compound  symmetry  functional  remark  result
Fe2HfAl  Fm-3m  r²SCAN  -  maximum magnetic moment on an individual atom 2.21 μ_B; saturation magnetization 0.00 T; spin polarization ratio at the Fermi energy (absolute value) 0.00 %; lowest energy among non-FM spin configurations, referenced to FM -39 meV per magnetic atom
Ca5Lu5Co2Ni14GaSi3  P-1  r²SCAN  the magnetic order is undecided  maximum magnetic moment on an individual atom 1.42 μ_B; saturation magnetization 0.00 T; spin polarization ratio at the Fermi energy (absolute value) 0.00 %; lowest energy among non-FM spin configurations, referenced to FM -4 meV per magnetic atom
TlNi2GeO7As  R-3  r2SCAN+U  -  maximum magnetic moment on an individual atom 1.72 μ_B; saturation magnetization 0.00 T; lowest energy among non-FM spin configurations, referenced to FM -3 meV per magnetic atom
Cs2NaFe2Co10As36  P-3  r²SCAN  the magnetic order is undecided  maximum magnetic moment on an individual atom 0.10 μ_B; saturation magnetization 0.01 T; spin polarization ratio at the Fermi energy (absolute value) 58 %; lowest energy among non-FM spin configurations, referenced to FM 1 meV per magnetic atom
VZrO  P4/nmm  r²SCAN  the magnetic order is undecided  maximum magnetic moment on an individual atom 0.44 μ_B; saturation magnetization 0.00 T; spin polarization ratio at the Fermi energy (absolute value) 0.00 %; lowest energy among non-FM spin configurations, referenced to FM -0.9 meV per magnetic atom
Sr5O13P3  P63/m  r²SCAN  -  maximum magnetic moment on an individual atom 0.87 μ_B; saturation magnetization 0.00 T; lowest energy among non-FM spin configurations, referenced to FM -5 meV per magnetic atom
Cu3Gd11CeBaO24  P1  HSE06  the magnetic order is undecided  maximum magnetic moment on an individual atom 6.87 μ_B; saturation magnetization 0.14 T; lowest energy among non-FM spin configurations, referenced to FM -2 meV per magnetic atom
MnCd2Ag8CaGe4Te8Se8  C2  r2SCAN+rVV10  the magnetic order is undecided  maximum magnetic moment on an individual atom 4.35 μ_B; saturation magnetization 0.06 T; lowest energy among non-FM spin configurations, referenced to FM -7 meV per magnetic atom
CuPd3RhSc5  P4/nmm  r²SCAN  the magnetic order is undecided  maximum magnetic moment on an individual atom 0.33 μ_B; saturation magnetization 0.00 T; spin polarization ratio at the Fermi energy (absolute value) 0.00 %; lowest energy among non-FM spin configurations, referenced to FM 0.0 meV per magnetic atom
TiScSb  P4/nmm  r²SCAN  -  maximum magnetic moment on an individual atom 0.67 μ_B; saturation magnetization 0.00 T; spin polarization ratio at the Fermi energy (absolute value) 0.00 %; lowest energy among non-FM spin configurations, referenced to FM -17 meV per magnetic atom
AlMn4B5  Cmcm  r²SCAN  -  maximum magnetic moment on an individual atom 2.64 μ_B; lowest energy among non-FM spin configurations, referenced to FM -90 meV per magnetic atom
Ni2Sr2GeP  Cmc21  r²SCAN  the magnetic order is undecided  maximum magnetic moment on an individual atom 0.20 μ_B; saturation magnetization 0.00 T; spin polarization ratio at the Fermi energy (absolute value) 0.00 %; lowest energy among non-FM spin configurations, referenced to FM -4 meV per magnetic atom
Ta15RuBa8O48  P312  PBE0  the magnetic order is undecided  maximum magnetic moment on an individual atom 1.69 μ_B; saturation magnetization 0.03 T
CoLa2LiO6  I4/m  r²SCAN  the magnetic order is undecided  maximum magnetic moment on an individual atom 1.40 μ_B; saturation magnetization 0.21 T; lowest energy among non-FM spin configurations, referenced to FM 1 meV per magnetic atom
VMg3Cu8GdSi3Te4Se12  Pm  r²SCAN  the magnetic order is undecided  maximum magnetic moment on an individual atom 7.00 μ_B; saturation magnetization 0.14 T; lowest energy among non-FM spin configurations, referenced to FM -1 meV per magnetic atom
TiAlO3  R-3  r²SCAN  -  maximum magnetic moment on an individual atom 0.64 μ_B; saturation magnetization 0.00 T; lowest energy among non-FM spin configurations, referenced to FM -6 meV per magnetic atom